DFT results

Compound & Symmetry & System & Functional & Remark & Result \\
\hline
a-InZnO (In:Zn = 1:2) & - & Zn atom (with a share of the trapped electrons; neighbours O at 1.87, 2.04 and 2.07 Å; nearest metal Zn at 2.41 Å; 1.91 Å from the defect) at an O vacancy with one H 2.9 Å away (charge -1; as H on metal; the missing O was bonded to 1 In and 3 Zn; the metals nearest to the vacant site are Zn at 1.5 Å, Zn at 1.6 Å, Zn at 1.9 Å, In at 2.7 Å and In at 2.9 Å) & r2SCAN & not checked against measurements; a learned potential made the glass; metals trap two of the electrons, and in HSE06 such forms are almost never as stable as charge +1; without the cell's charged background, about 0.2 eV higher per unit of positive charge; with the core hole its sign may differ & initial-state chemical shift of the Zn 1s binding energy from its mean in the defect-free film 0.78 eV; initial-state Zn 1s core-level binding energy shift relative to the same atom in the defect-free structure 0.94 eV \\
Ti on Si's site with added H near the interface of nitrided SiO2 on the polar faces of 4H-SiC & - & 3.1 Å into the 4H-SiC from interface 1, the Si face, (0001), of 4H-SiC against nitrided SiO2 & TASK & one site in one model; a metastable level in HSE06; its depth differs with its charge; not checked against measurements & ε(+1/0) − E_VBM, 4H-SiC 1.10 eV; ε(0/-1) − E_VBM, 4H-SiC 0.87 eV \\
interstitial O at the Σ3 (112)[1-10] symmetric tilt grain boundary in L12 Al3Sc & - & 0.61 solute atoms per nm² & PBEsol + Landauer transport & the same calculation in r2SCAN missed its lab check on pure metals' clean boundaries; may not be converged & excess specific resistance relative to the clean boundary 0.010 fΩ m²; areal resistance 1.75 fΩ m²; 1 − T̄ (T̄ = mean electron transmission probability) 49.6 %; G/A (Landauer) 0.2840 ×10¹⁵ S/m² \\
Si(100)-(2×1) slab with one OH at the same end of every dimer in a row and one H at the opposite end & - & C atom (in C6H19AlN3; bonded to 3 H and N; C-N 1.48 Å; one of 2 alike) of reacted Al(NMe2)3 (turned into C6H19AlN3 (with H from the slab, on O)), coverage 0.85 per nm² & r²SCAN+rVV10 & the surface is metastable, as it has a lower form; other products may be lower & bonded C–H distance 1.09 Å; z − z(top heavy atom of the adsorbate-free surface) 1.7 Å \\
fluorinated monoclinic HfO2(-111) surface (18.3 F/nm²) & - & surface F atom (bonded to 2 Hf, and to Zr of the adsorbate; 0.4 Å below the adsorbate-free surface's top heavy atom; F-Hf 2.05 to 2.57 Å, F-adsorbate Zr 2.50 Å) beside intact adsorbed Zr(NMe2)4, coverage 0.76 per nm² & PBEsol ΔSCF on r²SCAN+rVV10 geometries & its lab check passed, but had no case like this; the surface is metastable, as it has a lower form; a bond of the surface opens & F 1s BE (vs. E_vac of the adsorbate-free surface, one-point calibration to experiment) 692.18 eV \\
wurtzite ZnO & P63mc & Ir on Zn's site, net spin 0 μB at charge +3 and 1 μB at charge +2 & HSE06 & such values missed their lab check & PL FWHM (0 K, electron capture, initial charge +3) 0.46 eV \\
low-density a-InGaZnO4 (ρ = 5.53 g/cm³) & - & mean spectrum of 64 random O atoms, defect-free, 1 eV broadening, energy scale calibrated to ZnO's measured peak & r²SCAN with a full core hole & not checked against measurements; a learned potential made the glass & cross-section at the top of the only O K-edge NEXAFS peak 0.94 Mb \\
scission of surface-bound Al(CH3)3Cl into surface-bound Al(CH3)2Cl and CH3 on Mo(321) & - & - & optB88-vdW//rev-vdW-DF2 & the same calculation in rev-vdW-DF2 missed its lab check; no saddle, as the path falls straight to the products; further bonds break past the saddle & forward barrier on the proposed reaction coordinate, measured from the adsorbed reactant 0.05 eV \\
SiO2(101) (α-cristobalite, 4.9 single silanols/nm²) & - & band of the bend of OH bonded to Si (mixed with the Si-O stretch of OH bonded to Si; motion of the slab's own bonds; the lower in wavenumber of 2 such; 4 modes per cell) at the reacting site after the step O-H* + HfCp2Cl2 → O-Hf(C5H5)2Cl* + HCl, 1.6 nm² cell & PBEsol & such values missed their lab check in r2SCAN+rVV10; the product may have lower forms & intensity-weighted band centre (harmonic) 873 cm^-1 \\
the aqueous cleavage of the Ge-N bond of GeF3-NHGe(OH)3 (a cluster model of the oxidised surface of a nitride of Ge) by water & - & 3 further explicit waters, in pure water, an alternative to the lowest path found, associative path & ωB97M-V/SMD//B3LYP-D4 & this method missed its lab check; rough, as a constrained structure stands in for a saddle & ΔG‡ at 25 °C (maximum rise in G from the reactants or any prior minimum) 43.7 kJ/mol \\
2H-MoSe2 (P63/mmc) with S on 6.25% of the Se sites (2.0×10²¹ cm⁻³) & - & bulk layered crystal, periodic array of neutral dopants, at the undoped r2SCAN+rVV10 lattice, no spin-orbit coupling & r²SCAN on r²SCAN+rVV10 geometries & not checked against measurements & calculated band gap E_g of the undoped host 0.998 eV; energy separation of filled and empty bands in the doped crystal at the calculated k-points 0.991 eV \\
a-InGaO (In:Ga = 2:1) & - & In atom (with a share of the trapped electrons; neighbours O at 2.07, 2.12 and 2.22 Å; nearest metal In at 2.86 Å; 3.28 Å from the defect) at interstitial H (charge -1; as a hydroxyl; nearest metals In at 2.6 Å, In at 2.6 Å, In at 2.8 Å, In at 2.9 Å and In at 3.3 Å) & r2SCAN & not checked against measurements; a learned potential made the glass; metals trap two of the electrons, and in HSE06 such forms are almost never as stable as charge +1; without the cell's charged background, about 0.2 eV higher per unit of positive charge; with the core hole its sign may differ & initial-state chemical shift of the In 1s binding energy from its mean in the defect-free film 0.06 eV; initial-state In 1s core-level binding energy shift relative to the same atom in the defect-free structure -0.02 eV \\